Calculated properties

MnCu4ZnInGa (P4/mmm)
functional: PBEsol
a-axis lattice constant: 3.988 Å
c lattice constant: 6.734 Å
ρ: 8.668 g/cm3
avg. NN distance rNN: 2.582 Å

triclinic C10H6Cl2N2S2 (P-1, #2), under an applied pressure of 2 GPa
functional: r2SCAN+D3(BJ)
a-axis lattice constant: 5.871 Å
b lattice parameter: 6.952 Å
c lattice constant: 12.25 Å
ρ: 1.973 g/cm3
avg. NN distance rNN: 1.300 Å
shortest N–neighbor distance in the first coordination shell: 1.294 Å